{"compound": "Heusler Fe2TiSi", "method": "r²SCAN", "shear modulus [GPa]": 171, "Young's modulus [GPa]": 419}
{"compound": "Ba5P4", "space_group": "Cmce", "method": "r2SCAN+rVV10", "shear modulus [GPa]": 20, "Young's modulus [GPa]": 51}
{"compound": "YAuSi", "space_group": "P-6m2", "method": "r²SCAN", "shear modulus [GPa]": 49, "Young's modulus [GPa]": 127}
{"compound": "ScV2B4", "space_group": "Immm", "method": "r²SCAN", "shear modulus [GPa]": 215, "Young's modulus [GPa]": 498}
{"compound": "HfZrSi2Se2", "space_group": "P4/nmm", "method": "r²SCAN", "shear modulus [GPa]": 48, "Young's modulus [GPa]": 115}
{"compound": "Al3BO6", "space_group": "P2_1", "method": "r²SCAN", "shear modulus [GPa]": 146, "Young's modulus [GPa]": 362}
{"compound": "hexagonal Sc3In", "method": "r²SCAN", "shear modulus [GPa]": 43, "Young's modulus [GPa]": 106}
{"compound": "CeOsSi3", "space_group": "I4mm", "method": "GGA-PBE", "shear modulus [GPa]": 65.6, "Young's modulus [GPa]": 168}
{"compound": "cubic perovskite SrMnO3", "method": "r2SCAN+U", "shear modulus [GPa]": 129, "Young's modulus [GPa]": 314}
{"compound": "kagome metal CsTi3Bi5", "method": "r2SCAN+rVV10", "shear modulus [GPa]": 18, "Young's modulus [GPa]": 46}
{"compound": "B20 CoSi", "space_group": "P2_13", "method": "r²SCAN", "shear modulus [GPa]": 133, "Young's modulus [GPa]": 337}
{"compound": "CaB6", "space_group": "Pm-3m", "method": "GGA-PBE", "shear modulus [GPa]": 85, "Young's modulus [GPa]": 214, "measured": "Young's modulus 451.11 GPa (293 K)"}